{"compound": "ZrBi₂PbO₆", "space_group": "No. 146", "method": "PBEsol", "Debye temperature derived from elastic moduli [K]": 175.3}
{"compound": "Ti4MoAl3", "space_group": "I4/mmm", "method": "SCAN", "remark": "doubtful: it includes the strain energy of another functional's geometry", "enthalpy of formation [eV/atom]": -0.4}
{"compound": "MgSnSbBi", "space_group": "No. 160", "method": "PET-OMat-S (machine-learned potential)", "enthalpy of formation [eV/atom]": 0.0}
{"compound": "In₂Ge₂ScGaTe₆", "space_group": "No. 5", "method": "PBEsol", "wavenumber of the lowest-lying optical phonon at the Brillouin zone centre (negative if imaginary) [cm-1]": -34.56}
{"compound": "L12 Pd₃Ti", "system": "-3% axial strain in the [111] direction", "method": "PBEsol", "total energy per atom referenced to zero strain [meV per atom]": 13.75, "uniaxial stress (+ tensile, − compressive) [GPa]": -10.26}
{"compound": "PdYSi₂", "space_group": "No. 166", "method": "MACE-MPA-0 (machine-learned potential)", "Voigt–Reuss–Hill shear modulus [GPa]": 53.52, "VRH Young's modulus [GPa]": 140.2, "elastic stiffness c11 [GPa]": 222.6, "elastic stiffness c12 [GPa]": 114.3, "elastic stiffness c13 [GPa]": 62.19, "elastic stiffness c33 [GPa]": 198.4}
{"compound": "ordered W₀.₅Mo₀.₅S₁.₇₅Se₀.₂₅", "space_group": "No. 156", "system": "under biaxial strain of +0.75% in the (0001) plane", "method": "PET-OMAD-S+D3(BJ) (machine-learned potential)", "mean atomic volume [Å^3/atom]": 17}
{"compound": "ordered BaZn₂CdAl₀.₅Ga₀.₅", "space_group": "No. 38", "method": "r2SCAN", "density of states within about 0.2 eV of the Fermi energy [states/eV per atom]": 0.444}
{"compound": "InNaAg₂Br₄", "space_group": "No. 10", "method": "HSE06", "calculated direct band gap [eV]": 2.928}
{"compound": "Zn₃Cd₃S₂Te₄", "space_group": "No. 8", "method": "Stillinger-Weber (force field)", "wavenumber of the lowest-lying optical phonon at the Brillouin zone centre (negative if imaginary) [cm-1]": 50.19}
{"compound": "TaZrC₂", "space_group": "No. 166", "method": "LDA", "mean atomic volume [Å^3/atom]": 11}
{"compound": "ordered CdS₀.₂₅Se₀.₅Te₀.₂₅", "space_group": "No. 160", "method": "optB88-vdW", "remark": "doubtful: it includes the strain energy of another functional's geometry", "enthalpy of formation [eV/atom]": -0.5}